Computed values

- wurtzite AlN in P63mc, substitutional O impurity at the N site next to a substitutional Ge impurity at the Al site, charge +1, spin 1/2, about Cs symmetry, nucleus: Al with 4 N at 1.87 to 1.90 Å, 3.09 Å from the atom with the most spin, mean of 2 alike: PBEsol on HSE06 geometries (remark: this charge is never the stable one; the isotropic part lacks core polarization) a_iso(²⁷Al) 24.4 MHz, ²⁷Al anisotropic hyperfine constant b (A∥ = a + 2b) 1.57 MHz
- corundum (Al2O3), substitutional Zn impurity at the Al site next to a substitutional Y impurity at the Al site, charge 0, spin 1/2, about C1 symmetry, nucleus: Al with 6 O at 1.85 to 1.96 Å, 1.92 Å from the atom with the most spin: PBEsol on HSE06 geometries (remark: the isotropic part lacks core polarization) a_iso(²⁷Al) -13.1 MHz, ²⁷Al anisotropic hyperfine constant b (A∥ = a + 2b) 0.97 MHz